Calculated properties

stannous oxide, nitrogen incorporated on the oxygen sublattice (N_{O}) in a sheet, 25% N doping by r2SCAN+rVV10 → work function Φ 5.1 eV
RuSbAs (P2_1/c, #14), (001)-oriented surface, 11.4 Å thin film by r2SCAN → work function Φ 4.7 eV